formula; space group; case; functional; result; measured
PtIrGe2; Pmn21; (100)-oriented surface, film thickness 3.6 Å; MACE-MPA-0 (machine-learned potential); surface energy 0.88 J/m2; -
gamma-GaSe; -; nanosheet, 1L; r2SCAN+D3(BJ); EA 3.50 eV; GaSe (phase not stated): electron affinity = 3.35 eV